DFT results

* Mg2Ga3AlO8 (space group R3m): r2SCAN+rVV10 average electron effective mass 0.31 m0
* RbKTl2BrCl3 (space group Pm): PET-MAD-S 1.6 (machine-learned potential) volume 34.7 Å³ per atom
* zirconium nickel copper silicide (ZrNiCuSi2) (space group I-4m2), uniaxial strain ∥ [100]: -1.2%: HISS calculated energy gap 0.00 eV
* manganese palladium platinum oxide (MnPd2PtO6) (space group Cmmm), biaxially strained by +1.5% in the (001) plane: DFT-r2SCAN volume 11.3 Å³ per atom